First-principles data

compound & space group & case & theory & remark & result \\
\hline
β-Si$_{3}$N$_{4}$ & - & carbon substituting for silicon adjacent to titanium substituting for silicon, total spin moment of 1 μB in the -1 charge state and 0 μB in the -2 charge state, with a metastable structure in the -1 charge state & DFT-HSE06 & the spin is unsure; a lower electronic state was found; such energies were too low in their lab check & vertical emission energy for radiative capture of an electron by the defect in charge state -1 1.07 eV; vertical photoionization energy for electron emission from charge state -2 3.77 eV; vertical luminescence energy for valence-band hole capture, initial defect charge -2 2.00 eV; Franck-Condon photoionization energy for hole release from charge -1 4.70 eV \\
4H-SiC & P6$_{3}$mc & interstitial carbon adjacent to interstitial carbon, total magnetic moment 0 μB for q = +2 and 1 μB for q = +1 & DFT-HSE06 & such energies were too low in their lab check & vertical emission energy for radiative capture of an electron by the defect in charge state +2 2.18 eV; Franck-Condon photoionization energy for hole release from charge +2 0.96 eV \\
monoclinic HfO$_{2}$ & P2$_{1}$/c & niobium substituting for hafnium adjacent to silicon substituting for hafnium, total spin moment of 1 μB in the 0 charge state and 2 μB in the -1 charge state, with a metastable structure in the -1 charge state & DFT-HSE06 & the host also self-traps holes; such energies were too low in their lab check & vertical luminescence energy for valence-band hole capture, initial defect charge -1 4.11 eV \\
wurtzite AlN & - & magnesium substituting for aluminum adjacent to an aluminum monovacancy, total magnetic moment 3 μB for q = -1 and 2 μB for q = -2 & DFT-HSE06 & the spin is unsure; the pair isn't bound at some charges; such energies were too low in their lab check & vertical emission energy for radiative capture of an electron by the defect in charge state -1 2.70 eV; vertical photoionization energy for electron emission from charge state -2 3.92 eV; vertical luminescence energy for valence-band hole capture, initial defect charge -2 1.68 eV; Franck-Condon photoionization energy for hole release from charge -1 2.90 eV \\
c-Si & - & substitutional germanium adjacent to substitutional tellurium, total magnetic moment 1 μB for q = +1 and 0 μB for q = 0 & DFT-HSE06 & depends on the cell's size; such energies were too low in their lab check & vertical emission energy for radiative capture of an electron by the defect in charge state +1 0.11 eV; vertical photoionization energy for electron emission from charge state 0 0.14 eV; vertical luminescence energy for valence-band hole capture, initial defect charge 0 1.00 eV; Franck-Condon photoionization energy for hole release from charge +1 1.03 eV \\
β-Ga$_{2}$O$_{3}$ & C2/m & calcium substituting for gallium adjacent to a gallium monovacancy, on the 4-fold O-coordinated Ga site (mean Ga–O 1.84 Å) and the 6-fold O-coordinated Ga site (mean Ga–O 2.00 Å), magnetic moment 2 μB in the +2 charge state and 1 μB in the +1 state, metastable configuration for charges +2 and +1 & HISS & one charge is never the lowest (negative U); the same atoms are lower as another defect; may be a broken-symmetry spin state; such values missed their lab check & vertical emission energy for radiative capture of an electron by the defect in charge state +2 3.33 eV \\
rutile SnO$_{2}$ & - & carbon substituting for oxygen, total spin moment of 1 μB in the +5 charge state and 0 μB in the +4 charge state, with a metastable structure in the +4 charge state & HISS & it has rearranged away from the named sites; one charge is never the lowest (negative U); the same atoms are lower as another defect; an unsure charge correction; such values missed their lab check & vertical emission energy for radiative capture of an electron by the defect in charge state +5 1.11 eV; vertical photoionization energy for electron emission from charge state +4 3.20 eV; vertical luminescence energy for valence-band hole capture, initial defect charge +4 0.85 eV; Franck-Condon photoionization energy for hole release from charge +5 2.94 eV \\
wurtzite GaN & - & iron substituting for gallium adjacent to a nitrogen monovacancy, total spin moment of 5 μB in the +3 charge state and 4 μB in the +2 charge state, with a metastable structure in the +2 charge state & DFT-r2SCAN & one charge would lose its carrier to a band; such energies were too low in their lab check & vertical emission energy for radiative capture of an electron by the defect in charge state +3 1.68 eV; Franck-Condon photoionization energy for hole release from charge +3 0.69 eV \\
hexagonal La$_{2}$O$_{3}$ & P$\bar{3}$m1 & carbon substituting for oxygen, total spin moment of 0 μB in the +6 charge state and 1 μB in the +5 charge state, with a metastable structure in the +5 charge state & DD-r2SCAN & it has rearranged away from the named sites; one charge is never the lowest (negative U); an unsure charge correction; such values missed their lab check & vertical emission energy for radiative capture of an electron by the defect in charge state +6 1.34 eV; vertical photoionization energy for electron emission from charge state +5 3.70 eV \\
magnesium oxide (MgO) & Fm$\bar{3}$m & rhodium substituting for magnesium, total magnetic moment 0 μB for q = +1 and 1 μB for q = 0 & HISS & such values missed their lab check & vertical emission energy for radiative capture of an electron by the defect in charge state +1 1.79 eV; vertical photoionization energy for electron emission from charge state 0 5.29 eV; vertical luminescence energy for valence-band hole capture, initial defect charge 0 2.52 eV; Franck-Condon photoionization energy for hole release from charge +1 6.02 eV \\
hafnium zirconium oxide (HfZrO$_{4}$) & Pc & magnesium substituting for hafnium adjacent to an oxygen monovacancy, O site, 2 Hf + 1 Zr neighbours at a mean 2.11 Å, net moment 1 μB at charge +1 and 0 μB at charge 0 & DFT-HSE06 & one charge is never the lowest (negative U); such energies were too low in their lab check & vertical emission energy for radiative capture of an electron by the defect in charge state +1 3.48 eV \\
alpha-Al$_{2}$O$_{3}$ & - & lead substituting for aluminum, total magnetic moment 1 μB for q = 0 and 0 μB for q = -1 & DD-r2SCAN & such values missed their lab check & vertical emission energy for radiative capture of an electron by the defect in charge state 0 3.33 eV; vertical photoionization energy for electron emission from charge state -1 6.13 eV; vertical luminescence energy for valence-band hole capture, initial defect charge -1 4.02 eV; Franck-Condon photoionization energy for hole release from charge 0 6.82 eV \\
α-quartz SiO$_{2}$ & - & magnesium substituting for silicon adjacent to phosphorus substituting for silicon, total magnetic moment 1 μB for q = +2 and 0 μB for q = +1 & DD-r2SCAN & it has rearranged away from the named sites; such values missed their lab check & vertical emission energy for radiative capture of an electron by the defect in charge state +2 6.36 eV; vertical photoionization energy for electron emission from charge state +1 9.86 eV; vertical luminescence energy for valence-band hole capture, initial defect charge +1 0.72 eV; Franck-Condon photoionization energy for hole release from charge +2 4.22 eV \\